Pd9Hf2La [P4/mmm, No. 123], vanadium substituting for Hf, sublattice concentration 1/4 by GGA-PBEsol → DOS within ~0.4 eV of EF 0.312 states/eV per atom, DOS spin polarization near EF 49.42 %, net μ_spin per cell 1.027 μ_B, largest on-site spin moment 1.287 μ_B
CdZn3S3Te [P3m1], neutral Zn vacancy (site 4 of 6), 48-atom cell by r²SCAN (remark: doubtful: the moment doesn't fit the electron count, so bands are partly filled on this k-mesh) → net μ_spin per cell 0.749 μ_B, largest on-site spin moment 0.169 μ_B
ordered MoSnSe2.5S1.5 [Pm, No. 6] by r2SCAN-L (remark: doubtful: it includes the strain energy of another functional's geometry) → formation energy -0.34 eV atom⁻¹
Zr3MnAl3Si2 [P-62m], neutral Mn-on-Si antisite, 27-atom cell by r2SCAN+rVV10 → DOS within ~0.4 eV of EF 0.621 states/eV per atom